AgAlSiTe3Se (space group P1) by PBEsol => heat of formation -0.26 eV per atom
AlTa3C (space group Cmcm, No. 63), in the unit cell of Ta3GaC by HSE06 => calculated band gap 0.00 eV